Computed values

PdF2-type magnesium fluoride / PBE0@PBE / calculated band gap 9.75 eV [lab value: MgF2 (P42/mnm): optical gap = 11.8 eV (single crystal)]
Ba2OS [P3m1], (11-20) surface plane, film thickness 9.2 Å / PBE / mean distance to the nearest neighbour 2.613 Å / distance between the film's outermost nuclei 7.593 Å / shortest distance between two atoms 2.422 Å
InAl4P3As2 [R3m] / PBE+D3(BJ) / hole mass (harmonic mean over directions) 0.307 m_e
Cs2AgInCl4F2 [I4/mmm] / PBEsol (remark: doubtful) / hole mass (harmonic mean over directions) 0.673 m_e
SnSi4C3Ge2 [Cm], Ge_i×, 30-atom cell, μi = μi(pure element) / rSCAN (remark: doubtful: it includes the strain energy of another functional's geometry) / formation energy 1.72 eV
RhSb2Se8 [P-1] / revPBE / calculated band gap 0.00 eV
laurionite-type HPbOBr, (100) surface plane, film thickness 7.3 Å / r2SCAN / surface energy 0.36 J/m2
HgCd2S2Se [P3m1], F_i×, 24-atom cell, μi = μi(pure element) / PBEsol (remark: doubtful: it includes the strain energy of another functional's geometry) / formation energy -1.46 eV
Al2SbBi [P-4m2], neutral Al-on-Bi antisite, 32-atom cell, from the pure elements / PET-MAD-S 1.6 (machine-learned potential) / formation energy 2.06 eV
Co8NbTa2Ti [P3m1], Al_Co (site 1 of 4), x_Al = 4.17% / PBEsol / density of states within about 0.4 eV of the Fermi level 1.380 states/eV per atom / spin polarisation near the Fermi level -6.70 % / net spin moment of the cell 5.947 μB / largest spin moment on one atom 0.629 μB
InGa3Se3S [P3m1], I substituting for Se (site 1 of 3), 1 in 12 / r2SCAN+D4 (remark: doubtful) / substitution energy 1.63 eV
L12 ZrIr3 [Pm-3m], (111) surface, 4.6 Å film / LDA / density of states within about 0.2 eV of the Fermi level 0.707 states/eV per atom
CoThSi3 [I4mm], V_Co×, 25-atom cell, μi = μi(pure element) / MACE-MPA-0 (machine-learned potential) / formation energy 2.82 eV
ordered Ba0.5Sr0.5TiO3 [Cm], N_O (site 4 of 4), x_N = 4.17% / PBE / calculated widest gap near the Fermi level 1.400 eV / calculated gap between filled and empty levels 0.206 eV [lab value: Ba0.5Sr0.5TiO3 (alloy, Pm-3m): optical gap = 3.05 eV (film, spin-coated at 5500 rpm on Si, annealed at 850 C, Tauc plot from reflectance)]
NiPt4Si5 [P3m1], Pd_Pt (site 2 of 4), on 1 of 12 sublattice sites / PET-OMAD-S (machine-learned potential) / substitution energy 0.35 eV
ordered ZnSe0.5Te0.5 [P2] / Stillinger-Weber (force field) (remark: doubtful: it relaxed to a cell whose proportions differ from the given one's by over 8%) / volume 24.3 Å³/atom
NiPtSi2 [Pm], V_Pt× (site 3 of 3), 24-atom simulation cell / r2SCAN / mean outward shift of the defect site's first shell of neighbours -0.093 Å / largest shift of a host atom 0.140 Å
Cd3Zn2MgO6 [Cm] / AM05+U / hole mass (harmonic mean over directions) 0.452 m_e
GaAl2P3 [P3m1], (11-20) surface, 3.9 Å film / MS2 (remark: doubtful: it includes the strain energy of another functional's geometry) / surface energy 0.81 J/m2
Rh2LiSi2 [P4/mbm], In_Si, on 1 of 12 sublattice sites / LDA / density of states within about 0.4 eV of the Fermi level 0.259 states/eV per atom
ordered Sb4Te1.5Se1.5 [C2/m] / PBE / formation energy -0.13 eV/atom
BiLiCl4 [C2/m] / PBE+D3(BJ) / lattice constant a 11.95 Å / lattice constant b 3.926 Å / lattice constant c 6.638 Å / density 3.870 g/cm³ / mean distance to the nearest neighbour 2.628 Å / β of the conventional cell 99.70 °
InAgCs2Br2Cl4 [I4/mmm] / PBEsol / electron effective mass 0.23 m_e
PtIrSi2 [P2_1/m] / optB88-vdW / density of states within about 0.2 eV of the Fermi level 0.131 states/eV per atom